Simulation summary

1. NbPt3S8 (P-3m1): rev-vdW-DF2 formation enthalpy -0.64 eV per atom